At the r2SCAN+SOC level, BaZnAuGa2 (Imm2) shows a ΔE_f of -0.54 eV/atom.
According to HSE06, Be2CdSe3 (Cc, monoclinic) has a theoretical E_gap of 3.34 eV.
At the PET-MAD-S 1.6 (machine-learned potential) level, ordered GaP0.2Sb0.8 (Imm2, orthorhombic) shows a shear modulus (VRH average) of 33.61 GPa, a Young's modulus (Voigt–Reuss–Hill average) of 83.21 GPa, a Poisson's ratio (Voigt–Reuss–Hill average) of 0.238, a hardness (Vickers, empirical estimate) of 5.075 GPa, a polycrystalline longitudinal sound velocity of 4.279 km s⁻¹ and an aggregate shear-wave velocity V_S of 2.509 km s⁻¹.
At the PBEsol level, Ba2ScAsO6 (Fm-3m) (remark: without LO-TO splitting) shows a highest-frequency Γ mode without LO–TO splitting of 711 cm-1.
At the GAM level, ordered Hg0.25Zn0.75S0.25Te0.75 (P3m1, trigonal) ((10-10) plane strained biaxially by +2.4%) shows an average volume per atom of 31.5 A^3/atom.
At the PET-OMat-S (machine-learned potential) level, ordered Cs2MgSn0.5Si0.5 (Amm2, orthorhombic) shows a ΔE_f of -0.05 eV/atom.
According to r2SCAN, V2Pd (P4/nmm, tetragonal) has an average volume per atom of 13.8 A^3/atom.
At the DD-RSH-CAM level, ordered Sc0.25Al0.75N (P3m1, trigonal) ((0001) plane strained biaxially by +0.5%) shows a theoretical E_gap of 5.06 eV.